We ran PBEsol on NiCuAl2 (space group No. 123) (+1% uniaxial strain along [001]) and found that its strain averaged over the two transverse directions is -0.408 %. When Nb3Te4 (space group No. 176) (+0.5% biaxial strain in the (0001) plane) is calculated with PBE, the ε_⊥ (normal to the (0001) plane) is -0.384 %.